According to WC, a sheet of BiSb3Se6 (+0.75% biaxial strain in its plane) has an electron affinity χ of 5.25 eV.